{"formula": "Y4Ag3AuTe2", "sg": "Imm2, #44", "xc": "DFT (PBEsol)", "formation energy per atom [eV/atom]": -0.71}
{"formula": "VGaRu2", "sg": "P4/mmm, #123", "xc": "DFT (PBEsol)", "K_0 [GPa]": 259}
{"formula": "platinum digermanide (PtGe2)", "sg": "Pnnm, #58", "case": "biaxially strained by +2% in the (001) plane", "xc": "r2SCAN meta-GGA", "density of states N(E) averaged over approximately E_F ± 0.2 eV [states/eV per atom]": 0.359, "⟨σ_∥⟩ (tension positive) [GPa]": 5.080}
{"formula": "In2AlPAs2", "sg": "Cm, #8", "xc": "DFT (PBEsol)", "reciprocal of the direction-averaged inverse hole effective mass [m_0]": 0.117}
{"formula": "Na2In2OSe3", "sg": "C2, #5", "xc": "BLYP", "remark": "doubtful: it includes the strain energy of another functional's geometry", "formation energy per atom [eV/atom]": -1.04}
{"formula": "TlHgFCl2", "sg": "P21/m, #11", "xc": "r²SCAN+rVV10", "calculated band gap E_g [eV]": 2.66}
{"formula": "Al2SeS", "sg": "R3m, #160", "xc": "DFT (PBEsol)", "formation energy per atom [eV/atom]": -0.53}
{"formula": "TaWSe2Te2", "sg": "P3m1", "case": "+1% biaxial strain in the (0001) plane, other dimensions held", "xc": "r²SCAN+rVV10", "remark": "without LO-TO splitting", "top zone-centre optical mode [1/cm]": 269}
{"formula": "Ag7Al", "sg": "Fm-3m, #225", "xc": "PET-OMat-S (machine-learned potential)", "lowest zone-center optical phonon frequency (negative if imaginary) [1/cm]": 37.03}
{"formula": "Ba3Ti2O7", "sg": "Fmm2, #42", "case": "at 5 GPa", "xc": "MACE-MPA-0 (machine-learned potential)", "cell volume per atom [Å3/atom]": 14.2}
{"formula": "HfNiBi", "sg": "F-43m, #216", "case": "ε_biax = +3% in the (110) plane, all other strains zero", "xc": "HSE06 hybrid DFT", "calculated band gap E_g [eV]": 0.00}
{"formula": "YZrF6", "sg": "Fm-3m", "xc": "OFR2", "density of states N(E) averaged over approximately E_F ± 0.2 eV [states/eV per atom]": 0.960}